DFT results

revTPSS run on ordered AlTe0.5Se0.5, sheet finished: electron affinity = 3.29 eV
r2SCAN run on Ag2 Al1 (Cm, No. 8), (010) facet, 5.8 Å thick (remark: doubtful) finished: density of states within about 0.2 eV of the Fermi level = 0.242 states/eV per atom
PBEsol run on Co2 Ir1 Ti3 (P-3m1, No. 164), (10-10) facet, 7.3 Å thick finished: mean distance to the nearest neighbour = 2.433 Å, distance between the film's outermost nuclei = 5.970 Å, shortest distance between two atoms = 2.280 Å
r2SCAN run on Hf2 N3 Y1 (P-3m1, No. 164) finished: lattice constant a = 3.263 Å, lattice constant c = 8.086 Å, density = 10.87 g/cm³, mean distance to the nearest neighbour = 2.280 Å, shortest distance between two atoms = 2.241 Å
PET-OMAD-S (machine-learned potential) run on Al8 As12 Ga3 In1 (Cm, No. 8) finished: shear modulus (Hill average) = 35.07 GPa, Young's modulus (Hill average) = 89.17 GPa, highest zone-centre vibration of the computed cell = 352.1 cm⁻¹, energy of mixing from InAl2As3 and GaAl2As3 in the Imm2 structure = 1.735 meV/atom, Poisson's ratio (Hill average) = 0.271, Vickers hardness (empirical estimate) = 5.295 GPa
rMS-RPBEl run on Mg3 Rh2 Ru1 Sn3 (P-62m, No. 189), (10-10) facet, 19.5 Å thick (remark: doubtful: it includes the strain energy of another functional's geometry) finished: surface energy = 1.30 J/m²
PET-OMat-S (machine-learned potential) run on Ga3 Ir2 Pd1 (P4/mmm, No. 123) finished: bulk modulus = 177 GPa
r2SCAN run on C1 Ca2 Ga1 Ni2 (Immm, No. 71), (100) facet, 6.0 Å thick (remark: doubtful) finished: density of states within about 0.2 eV of the Fermi level = 0.483 states/eV per atom
HSE06 run on ordered Cd0.6Hg0.4Te (Imm2, No. 44) finished: volume = 35.3 Å³ per atom
mBEEF run on Ba3Sc4O9 (R-3m), Rb substituting for Ba (9-fold site), 8.33% Rb (remark: doubtful: the moment doesn't fit the electron count, so bands are partly filled on this k-mesh) finished: net spin moment of the cell = 0.826 μB, largest spin moment on one atom = 0.042 μB
PET-MAD-S 1.6 (machine-learned potential) run on In3GaAs4 (Amm2) finished: formation energy = -0.30 eV per atom
SOGGA run on U2 W1 (I4/mmm, No. 139), neutral U on the W site, W-rich limit, 27-atom supercell (remark: doubtful: it includes the strain energy of another functional's geometry) finished: formation energy = -0.45 eV